Task: estimate the ωB97X-D3(BJ) result for the product complex of the gas-phase ligand exchange SnCl4 + AlH3 → SnHCl3 + AlH2Cl (singlet).
Answer: tin–chlorine distance for the bond that the reaction cleaves 2.93 Å, Sn-Cl Mayer bond order (bond broken by the reaction) 0.29, aluminum–hydrogen distance for the bond that the reaction cleaves 3.69 Å, Al-H Mayer bond order (bond broken by the reaction) 0.00, r(Sn–H) for the bond made in the reaction 1.68 Å and Mayer bond order (MBO) of the Sn–H bond created during the reaction 0.91

Task: estimate the ωB97X-D3(BJ) result for gaseous SnCl2Br⁻ (singlet, anion of: bromodichlorotin).
Answer: Sn–Cl distance (center to ligand) 2.448 Å, r(Sn-Br) 2.605 Å, minimum Br-Sn-Cl angle 96 deg, largest ∠Br–Sn–Cl 97 deg and Cl–Sn–Cl angle 96 deg

Task: estimate the ωB97X-D3(BJ) result for gaseous SnCl2I2⁺ (doublet, cation of: dichlorodiiodotin).
Answer: Sn–Cl distance (center to ligand) 2.242 Å, Sn–I distance (center to ligand) 2.656 Å, Cl–Sn–Cl angle 116 deg, angle between the Sn–Cl and Sn–I bonds 115 deg and I–Sn–I angle 75 deg

Task: estimate the ωB97X-D3(BJ) result for the post-reaction complex for the gas-phase ligand metathesis SnCl4 + Zn(C2H5)2 → Sn(C2H5)Cl3 + Zn(C2H5)Cl (singlet).
Answer: tin–chlorine distance for the bond that the reaction cleaves 3.06 Å, Sn-Cl Mayer bond order (bond broken by the reaction) 0.19, zinc–carbon distance for the bond that the reaction cleaves 4.69 Å, Zn-C Mayer bond order (bond broken by the reaction) 0.00, r(Sn–C) for the bond made in the reaction 2.11 Å and Mayer bond order (MBO) of the Sn–C bond created during the reaction 1.04